Computed values

[r2SCAN+D3(BJ)] As3Se4 in R-3m, no. 166, free-standing 2D crystal, layer count 1: cleaving energy = 0.35 J/m^2
[PBEsol] Ta6CrRu in I4/mmm: B0 = 233 GPa
[HSE06] In2HfSiO7 in Cm, no. 8, (010)-oriented surface, 13.2 Å thin film: electron affinity (EA) = 3.61 eV
[r2SCAN+rVV10] Na2SrCoO4 in I-4, no. 82: average electron effective mass = 1.94 m_0
[rVV10] 6R-TaSe2 in R3m, La substituting for Ta (site 1 of 2), 1 in 8: substitution energy E_sub = -0.62 eV
[PBEsol] NbCo3 in P3m1, no. 156 (remark: not the ground state): unit-cell parameter a = 4.638 Å, lattice constant c = 7.590 Å
[MACE-MPA-0 (machine-learned potential)] Hf2Pt9Bi in P4/mmm, no. 123, neutral hafnium on the platinum site (Hf_{Pt}) (site 3 of 4), 24-atom supercell, referenced to the pure elements: E_form = 0.69 eV
[PBEsol] Sn2PtS4Se2, neutral selenium-site vacancy (V_{Se}) (next to 1 Pt and 2 Sn) in a sheet, 27-site supercell (remark: doubtful): E_vac − E_VBM = 5.66 eV